Simulation summary

the reaction Ru(CH3)Cp(CO)2* → Ru(CH2)Cp(CO)2* + H* on Ru(0001) precovered with 6.3 CH3 per nm², 1.59 nm² cell | rev-vdW-DF2 (remark: this method missed its lab check on clean surfaces' barriers; the barrier may be too high, as the path starts above the reactants' lowest state; the layer rearranges into a higher form than its reference, and a lower one may exist; the search may have missed a lower arrangement of the layer; any barrier to entering the layer is left out) | E_TS − E(gas-phase reactant): -0.58 eV
dissociation step Mo(CH2CHCHCH2)3(ad) → Mo(CH2CHCHCH2)2(ad) + CH2CHCHCH2(ad) on Mo(110) precovered with 1.7 × 10¹⁴ CH2CHCHCH2/cm², 1.75 nm² of surface per periodic cell | r2SCAN+rVV10//rev-vdW-DF2 (remark: the same calculation in rev-vdW-DF2 missed its lab check on clean surfaces' barriers; the barrier may be far too high, as the path may not begin at the reactant's lowest pose; a lower path, on which other bonds change too, may exist; any barrier to entering the layer is left out; only an estimate, as no saddle converged) | E_TS − E(gas-phase reactant): -1.89 eV